First-principles data

formula	space group	case	theory	result
MgScIr4Ga2	P4/mmm	-	LDA	density of states within about 0.4 eV of the Fermi energy 0.193 states/eV per atom
LaLuTa2O8	P2	hafnium-on-tantalum substitution (site 2 of 2), 1 in 4	r²SCAN	net magnetic moment of the simulation cell (spin only) 1 μ_B; maximum atom-resolved spin moment 0.322 μ_B